Simulation summary

Task: estimate the r2SCAN+rVV10 result for the reaction Ti(NMe2)4 → Ti(NMe2)3* + NMe2* (dissociative adsorption) on bare monoclinic-phase ZrO2(-111) (simulation cell of area 1.33 nm²).
Answer: new Ti-O bond length in the product 1.82 Å and new N-Zr bond length in the product 2.10 Å